Calculated properties

Sc$_{4}$CuAl$_{3}$ (No. 123)
functional: r2SCAN
shear modulus: 44.7 GPa
Young's modulus: 114 GPa
negative ratio of transverse to axial strain: 0.27
calculated density: 3.59 g/cm3
bulk modulus (K): 83.8 GPa
elastic anisotropy index Aᵁ: 4.6